r2SCAN run on Be1 Cd1 P4 Sn2 (I-4), (100)-oriented surface finished: surface energy γ = 0.84 J/m^2
PBE0 run on Ca7 O32 Pt1 Sr24 (Amm2) finished: volume per atom = 16.4 Å³ per atom
HSE06, as a correction to r2SCAN+rVV10 run on perovskite LaWN3, (11-20)-oriented surface (remark: about 0.9 eV less on a face of like energy) finished: ionization potential from the HSE06 hybrid functional = 5.85 eV, HSE06 electron affinity of the most stable surface = 3.93 eV
r2SCAN run on Al16 Rh7 Sc6 (Fm-3m) finished: theoretical density = 5.08 g/cm3, decomposition energy ΔE_d (compound minus competing phases) = 4 meV per atom, cohesive energy per atom = 5.02 eV per atom, D(E_F) = 0.47 per eV per atom
r2SCAN+rVV10 run on Ga2 Si1 Te1 (I-42d), hydrogen interstitial (H(i)) finished: effective volume of one added hydrogen atom = 9.1 Å3, change in the cell's net magnetic moment due to a single hydrogen interstitial = 0.00 μ_B
PBEsol run on Cu1 Nb6 Pt1 (Pm-3) finished: theoretical density = 10.22 g/cm3, decomposition energy ΔE_d (compound minus competing phases) = 37 meV per atom, D(E_F) = 1.22 per eV per atom
HSE06 with spin-orbit coupling where it matters, at 300 K run on Ga1 O9 V3 (P2_1/m) finished: conduction-band DOS effective mass from HSE06 = 2.02 m_0
r2SCAN+U, scaled to measurement run on Ca1 O6 Si1 Te1 (P312), ion: Mn2+ finished: Mn²⁺ luminescence energy from r2SCAN+U = 2.372 eV